We ran LAK on r²SCAN geometries on an O atom (bonded to 1 In, 1 Ga and 3 Zn; to 1 Ga and 2 Zn without the defect; 2.56 Å from the defect) at interstitial H (charge -1; as H on metal; nearest metals Zn at 1.7 Å, Ga at 1.7 Å, Ga at 3.1 Å, Ga at 3.4 Å and Zn at 3.5 Å) in amorphous 2:2:1 indium-gallium-zinc oxide (remark: such values missed their lab check; a learned potential made the glass; usually not the lowest form at this charge) and found that its oxygen-17 quadrupolar coupling C_Q is 1.91 MHz.
When the H + As system (two neutral atoms in free space) (head-on impact, CM-frame energies, lowest electronic state obtained) is calculated with scalar-relativistic r²SCAN (remark: not checked against measurements), the distance of closest approach at 1000 eV is 0.1667 Å and the distance of closest approach at 3000 eV is 0.0858 Å.
We ran HISS on oxygen vacancy in amorphous In–Ga–Zn–O (In:Ga:Zn = 4:2:3) (remark: a learned potential made the glass; not checked against measurements) and found that its inter-site standard deviation of the lowest single-step vacancy migration energy, charge +2 is 0.35 eV.
We ran RPBE//rev-vdW-DF2 on the bond-breaking step that turns adsorbed Al(C2H5)Cl2 into adsorbed Al(C2H5)Cl plus chlorine adatom on Al/Ir-terminated IrAl(110) and found that its forward barrier E_a,fwd, referenced to the adsorbed reactant is 0.35 eV and its transition-state energy relative to the gas-phase reactant is -0.56 eV.
When the boron interstitial in baddeleyite-type HfO2 (charge -2, spin 1/2, about C1 symmetry, nucleus: O with 4 Hf at 2.12 to 2.27 Å, 2.64 Å from the atom with the most spin) is calculated with PBEsol on HSE06 geometries (remark: this charge is never the stable one), the a_iso(¹⁷O) is -33.7 MHz, the electron–nuclear dipolar coupling constant T for ¹⁷O (A∥ = A_iso + 2T) is -8.90 MHz, the quadrupolar coupling constant χ of oxygen-17 is 0.85 MHz and the net unpaired spin inside the atomic Voronoi polyhedron is 0.070 electrons.
When a Ga atom (bonded to 5 O; 3.98 Å from the defect) at an O vacancy holding one H (charge -1; as H on metal; the missing O was bonded to 3 Ga; nearest metals Ga at 1.5 Å, Ga at 1.7 Å, Ga at 2.1 Å, Ga at 3.2 Å and Ga at 3.4 Å) in amorphous Ga-Zn oxide (Ga:Zn = 5:1) is calculated with LAK on r²SCAN geometries (remark: such values missed their lab check; a learned potential made the glass; metals trap two of the electrons, and in HSE06 such forms are almost never as stable as charge +1), the ⁷¹Ga quadrupole coupling constant (C_Q) is 15.3 MHz.
We ran PBEsol on rescaled r²SCAN geometries on the chlorine interstitial in Ru (No. 194) (energetically most favorable site, Cl supplied by HCl precursor, H2 given off) (remark: not checked against measurements; the small cell strains the interstitial, raising its energy) and found that its solution energy E_sol excluding zero-point energy is 7.56 eV and its solution energy including r2SCAN zero-point energy is 7.59 eV.
When the Co + La system (two neutral atoms in free space) (energetically lowest electronic state obtained) is calculated with scalar-relativistic r²SCAN, the highest occupied molecular orbital (HOMO) energy at r = 0.7 Å is -2.06 eV, the highest occupied molecular orbital (HOMO) energy at r = 0.8 Å is -2.74 eV, the highest occupied molecular orbital (HOMO) energy at r = 0.9 Å is -3.13 eV, the highest occupied molecular orbital (HOMO) energy at r = 1 Å is -3.34 eV, the highest occupied molecular orbital (HOMO) energy at r = 1.1 Å is -3.34 eV and the highest occupied molecular orbital (HOMO) energy at r = 1.2 Å is -3.29 eV.
When the surface reaction TaNF3(a) → TaNF2(a) + F(a) on the N termination of ε-TaN(10-11) is calculated with RPBE//rev-vdW-DF2 (remark: this method puts whole depositions too far uphill), the reaction energy with each species adsorbed separately is -0.68 eV.
We ran r²SCAN on the 10 non-hydroxyl O atoms (those within 4 Å of the defect) at interstitial H (charge +1; as a hydroxyl; nearest metals Ga at 2.4 Å, Ga at 2.5 Å, Ga at 2.5 Å, Ga at 2.6 Å and Zn at 2.8 Å) in low-density amorphous InGaZnO4 (5.24 g/cm³) (remark: not checked against measurements; a learned potential made the glass; without the cell's charged background, about 0.2 eV higher per unit of positive charge) and found that its mean O 1s binding energy shift in the initial-state approximation, relative to the same atoms without the defect is 0.20 eV.
When a complex of substitutional gold and substitutional nitrogen in c-Si (charge +1, spin 1/2, about C1 symmetry, nucleus: Si with 4 Si at 2.35 to 2.36 Å, 7.84 Å from the atom with the most spin) is calculated with DD-PBE0 on HSE06 geometries (remark: the isotropic part lacks core polarization), the ²⁹Si Fermi contact term is -13.8 MHz and the anisotropic part b of the silicon-29 hyperfine interaction (where A∥ = a + 2b) is -4.17 MHz.
We ran transition-state theory on rev-vdW-DF2//r²SCAN+rVV10 on the reaction MoO2Cl2 → MoO2Cl2* (between the inhibitors) at a full inhibitor layer of benzotriazole (bound by benzotriazole → C6H4N3* + ½ H2; 5.0 per nm²), less one molecule per cell, on bare TiN(100) (1.78 nm² cell, gas at 10 Pa) (remark: not checked against measurements; from a constrained structure, not a true saddle; the top may be a constrained point on the way into the layer; with estimated vibrations) and found that its log10 of the backward rate constant (s⁻¹) at 400 °C is -4.4 and its log10 of the reaction probability per surface collision at 400 °C is -12.8.
We ran r²SCAN+rVV10//rev-vdW-DF2 on the dissociation of adsorbed CoH(PF3)4 into adsorbed Co(PF3)4 and H on PF3-precovered Al/Co-terminated CoAl(110) (1.9 PF3/nm²) (slab cell with a surface area of 1.6 nm²) (remark: the same calculation in rev-vdW-DF2 missed its lab check on clean surfaces' barriers; the program warned about an electronic state; the slab's lower magnetic state isn't used) and found that its forward barrier E_a,fwd, referenced to the adsorbed reactant is 0.57 eV, its transition-state energy relative to the gas-phase reactant is -0.27 eV and its ΔΔE_TS (covered − clean, each vs. gas phase) is -0.03 eV.
We ran optB88-vdW//rev-vdW-DF2 on the reaction Rh(acac)(cod)* → Rh(CH3C(O)CHC(CH2)O)(cod)* + H* on Rh(111) precovered with 10.2 Si per nm² (1.57 nm² cell, acac: acetylacetonate, cod: 1,5-cyclooctadiene) (remark: the same calculation in rev-vdW-DF2 missed its lab check on clean surfaces' barriers; a bond is so stretched that an adsorbate may be little more than its pieces; an adsorbed state may be short-lived; the barrier may be far too high, as the path may not begin at the reactant's lowest pose; only an estimate, as no saddle converged) and found that its forward barrier E_a,fwd, referenced to the adsorbed reactant is 1.46 eV.
When the band of the rock of CH3 bonded to N (mixed with the rock of CH3 bonded to C; the higher in wavenumber of 2 such; 2 modes per cell) at the reacting site after the step N-H* + Hf(NEtMe)4 → N-Hf(NEtMe)3* + HNEtMe on NH2-functionalized (101) face of α-cristobalite SiO2 (4.9 groups/nm²) (1.6 nm² per periodic cell) is calculated with r²SCAN+rVV10 (remark: such values missed their lab check in r2SCAN+rVV10; one of several forms of this termination; the product may have lower forms), the harmonic vibrational frequency of the band's lowest mode is 1227 cm⁻¹ and the ω_harm (highest mode of the band) is 1236 cm⁻¹.
We ran rev-vdW-DF2 on one magnesium atom on free-standing monolayer 1H-TaS2 with oxygen in place of one sulfur of the upper face (remark: the same calculation in r2SCAN+rVV10 missed its lab check) and found that its E_bind at the most favourable binding site, free-atom reference, positive when bound is 2.85 eV, its saddle-point energy for passing through, measured from the free-atom limit is 0.88 eV, its energy relative to bulk Mg at its deepest site is -1.48 eV, its energy at the through-sheet saddle point with respect to bulk magnesium is 2.25 eV, its energy relative to an adatom on the pristine sheet at its deepest site is -0.35 eV and its ΔE_TS for passing through the sheet (ref. adatom on pristine sheet) is 3.38 eV.